MoMg (space group Pm-3m, No. 221) / MACE-MPA-0 (machine-learned potential) / cell volume per atom 17.4 Å^3/atom
ordered NaTa0.5Nb0.5O3 (space group R3, No. 146), (0001) in-plane biaxial strain of +1.5% / DFT-PBE / cell volume per atom 13.6 Å^3/atom